| formula | symmetry | system | observed | functional | remark | result |
|---|---|---|---|---|---|---|
| cinnabar-type mercury telluride | - | - | HgTe (F-43m): electron mass = 0.031 m_e (conduction-band minimum at Gamma8) | LDA | doubtful | electron effective mass m* 0.96 mₑ |
| Nb2CN | No. 166 | +1.6% axial strain in the [0001] direction | - | PBEsol | - | theoretical energy band gap 0.00 eV |
| B2NAs | No. 156 | cell parameters taken from B2NP | - | PBEsol | - | compression modulus 272 GPa |
| ottemannite tin sesquisulfide | - | (010) biaxial strain, ε = +3% | - | r2SCAN | - | theoretical E_g^dir 1.045 eV |
| Al4C2Sn | No. 160 | - | - | PBE | - | ΔE_f 0.08 eV per atom |
| CdHgSSe | No. 160 | (0001) biaxial strain, ε = -1% | - | SCAN | - | mean atomic volume 26.8 Å³/atom |
| ZrTi3O8 | No. 65 | - | - | r2SCAN | - | mean atomic volume 11.0 Å³/atom |
| wurtzite AlN | P63mc | - | band gap = 6.2 eV (wurtzite, 300 K, direct) | LDA | - | theoretical energy band gap 4.37 eV |
| Pd5CoSi2Ge | No. 38 | - | - | PET-OMat-S (machine-learned potential) | - | G_H 45.74 GPa; Young's modulus (Voigt–Reuss–Hill average) 125.2 GPa |
| Ge2Bi2Te5 | Cm | - | Ge2Bi2Te5 (trigonal, P-3m1): density = 7.244 g/cm³ (from X-ray cell) | PBE | - | a-axis length 13.86 Å; lattice parameter b 6.211 Å; lattice constant c 9.784 Å; density 6.552 g cm⁻³; avg. NN distance r_NN 2.878 Å; β (conventional cell) 133.7 ° |
| 8H-zinc sulfide | - | (0001) biaxial strain, ε = +1.6% | unstrained ZnS (8H, P63mc): band gap = 3.83 eV | r2SCAN | - | theoretical E_g^dir 2.563 eV |
| Pd3Bi2CuSn2 | Pmm2 | - | - | WC | doubtful: it includes the strain energy of another functional's geometry | ΔE_f -0.15 eV per atom |
| BaSrHf2O6 | No. 123 | - | - | SevenNet-0 (machine-learned potential) | - | mean atomic volume 14.5 Å³/atom |
| tin carbide (SnC) | No. 186 | P63mc (form 1) before relaxation | - | r2SCAN | - | ΔE_f 0.69 eV per atom |
| Hg2ZnTe3 | Imm2 | -0.75% biaxial strain in the (010) plane | - | Stillinger-Weber (force field) | without LO-TO splitting | highest optical phonon frequency at Γ 261 cm^-1 |
| CuPt-ordered InGaSb2 | - | at 8 GPa | - | PBEsol | - | volumetric change -12.04 % |